{"formula": "substrate-free (010) film of beta-Ga2O3 (C2/m) made up of 10 cationic layers", "case": "Miller indices referred to a 12.2 × 3.0 × 5.8 Å cell, 3 HF adsorbed per 69 Å² surface cell on each side", "xc": "r²SCAN+rVV10", "remark": "not checked against measurements", "average bond length d_avg between surface OH and its 2 coordinating cations [angstrom]": 1.93, "avg. OH Bader charge (at the surface, bound to 2 cations) [e]": -0.62}
{"formula": "free-standing brookite TiO2(001) slab with 6 cation layers", "case": "Miller indices referred to a 9.2 × 5.4 × 5.1 Å cell, 2 HF adsorbed per 50 Å² surface cell on each side", "xc": "r²SCAN+rVV10", "remark": "not checked against measurements", "average bond length d_avg between surface OH and its 2 coordinating cations [angstrom]": 2.01, "avg. OH Bader charge (at the surface, bound to 2 cations) [e]": -0.60}
{"formula": "slab model of the orthorhombic Pbcn Hf0.5Zr0.5O2 (010) surface (free-standing, 6 cation layers)", "case": "orientation given in the axes of a 4.9 × 5.7 × 5.2 Å cell, Hf planes alternating with Zr planes, 2 H2O per surface, in-plane cell area 26 Å²", "xc": "r²SCAN+rVV10", "remark": "not checked against measurements; it may have no barrier to the lower form; sensitive to the arrangement of H; only metastable", "mean length of the bonds from μ_2-OH to cations on the lower-vacuum-level face [angstrom]": 2.13, "mean q_Bader of OH bound to 2 cations (face with lower E_vac) [e]": -0.70, "mean bond distance of H2O attached to 1 cation on the side with the lower vacuum level [angstrom]": 2.27, "average net Bader charge of H2O with 1 cation neighbor at the lower-vacuum-level surface [e]": 0.01}
{"formula": "free-standing (111) slab of polar orthorhombic (Pca21) ZrO2 with 5 cation layers", "case": "polar axis [001], (1×2) surface cell of 92 Å² with 3 × (OH⁻ adsorbed on the P+ surface, H⁺ on the P− surface)", "xc": "r²SCAN+rVV10", "remark": "not checked against measurements", "average cation–OH bond length for 2-fold coordinated OH on the negative polar surface [angstrom]": 2.23, "mean Bader charge on OH bonded to 2 cations at the negative polar face [e]": -0.72}
{"formula": "free-standing HfO2 slab (parent phase: antipolar orthorhombic Pbca, orientation: (100), cation layers: 6)", "case": "Miller indices referred to a 10.0 × 5.2 × 5.0 Å cell, 1 H2O adsorbed per 26 Å² surface cell on each side", "xc": "r²SCAN+rVV10", "remark": "not checked against measurements", "average bond length d_avg between surface OH and its 2 coordinating cations [angstrom]": 2.09, "avg. OH Bader charge (at the surface, bound to 2 cations) [e]": -0.66}
{"formula": "isolated slab of 4 cation layers cleaved from bulk rutile GeO2 (P42/mnm) along the (110) plane", "case": "2×1 slab, coverage of 4 H2O per 36 Å² on each face", "xc": "r²SCAN+rVV10", "remark": "not checked against measurements", "average bond length d_avg between surface OH and its 2 coordinating cations [angstrom]": 1.93, "avg. OH Bader charge (at the surface, bound to 2 cations) [e]": -0.65, "average Bader charge of surface H2O not bonded to any cation [e]": 0.01, "average M–H2O bond length for surface H2O coordinated to 1 cation [angstrom]": 1.99, "mean Bader charge of surface μ_1-H2O [e]": 0.04}